compound	system	method	remark	E$_{ads}$ of the molecule (negative = bound) [eV]
bare Ru(0001)	HfCl4 adsorbed on a full inhibitor layer of benzenethiol (bound by PhSH → C6H5* + S* + ½ H2; 1.9 per nm²), less one molecule per cell,, 1.57 nm² cell	optB88-vdW//r2SCAN+rVV10	not checked against measurements	-2.37
amorphous SiO2 with 4.1 OH per nm²	trimethylaluminium adsorbed on a full inhibitor layer of acetic acid (bound by AcOH + OH* → C2H3O2* + H2O; 3.4 per nm²), 1.45 nm² cell	r2SCAN+rVV10	not checked against measurements; one patch of a glass that a learned potential made; the slab has a lower form	-1.25
bare tungsten(110)	dicarbonyl(methylcyclopentadienyl)(nitrosyl)molybdenum adsorbed on a full inhibitor layer of aniline (bound by aniline → C6H6N* + ½ H2; 2.0 per nm²), surface cell area 1.48 nm²	optB88-vdW//r2SCAN+rVV10	not checked against measurements	-3.29
bare copper(111)	bis(ethylcyclopentadienyl)ruthenium adsorbed on a full inhibitor layer of methanesulfonic acid (bound by MeSO3H → CH3SO3* + ½ H2; 5.4 per nm²), less one molecule per cell,, surface cell area 1.48 nm²	r2SCAN+rVV10	not checked against measurements; the reference layer relaxed to a lower form	-0.84
amorphous Si3N4 with 4.3 NH2 and 4.3 NH per nm²	SnCl4 adsorbed, 1.16 nm² cell	ωB97M-V//r2SCAN+rVV10	not checked against measurements; one patch of a glass that a learned potential made; the slab has a lower form	-1.56
amorphous Al2O3 with 7.2 OH per nm²	MoO2Br2 adsorbed on a full inhibitor layer of acetylacetone (enol) (bound by Hacac + OH* → C5H7O2* + H2O; 3.6 per nm²), less one molecule per cell,, 1.11 nm² cell	HSE06-D3(BJ)//r2SCAN+rVV10	not checked against measurements; one patch of a glass that a learned potential made; the slab has a lower form	-1.25